Formula	Case	Method	Remark	Bader atomic charge q(Ru) in the electronic ground state [e]	Ru Bader charge (core-hole state, incl. hole charge) [e]	Initial-state ΔBE(Ru 3d5/2) range across like atoms (max − min) [eV]
Ru(0001), with a quarter layer of O in hcp hollows (2×2)	surface Ru atom (bonded to 9 Ru, and to N of the adsorbate; 1.1 Å below the adsorbate-free surface's top heavy atom; one of 2 alike) beside intact adsorbed Sn(NMe2)4, coverage 0.99 per nm²	r2SCAN on r2SCAN+rVV10 geometries	at best metastable, as a reacted form is lower; a bond of the surface opens	0.17	-0.13	0.11